When an In atom (with a share of the trapped electrons; neighbours O at 2.07, 2.11, 2.20, 2.23 and 2.32 Å; nearest metal In at 2.76 Å; 2.04 Å from the defect) at an O vacancy (charge 0; the missing O was bonded to 3 In; nearest metals In at 1.8 Å, In at 2.0 Å, In at 2.6 Å, Ga at 3.4 Å and Ga at 4.0 Å) in a-In–Ga–Zn–O with cation ratio In:Ga:Zn = 1:2:1 is calculated with LAK on r2SCAN geometries (remark: such values missed their lab check, which had only other elements; a learned potential made the glass; includes a lasting rearrangement of the glass), the nuclear quadrupole interaction constant C_Q(¹¹⁵In) is 203 MHz and the asymmetry parameter of the nuclear quadrupole interaction is 0.69. We ran r2SCAN+rVV10 on a free-standing (010) slab of monoclinic (P21/c) HfO2 with 6 cation layers (with 1 HF taken up on each face per 26 Å² cell) (remark: not checked against measurements) and found that its tensile surface stress along the 5.09 Å in-plane lattice vector (compression negative) is 0.87 N/m, its surface stress perpendicular to the 5.09 Å cell edge (tensile positive) is 1.83 N/m and its abs. shear surface stress (along the 5.09 Å cell axis) is 1.62 N/m.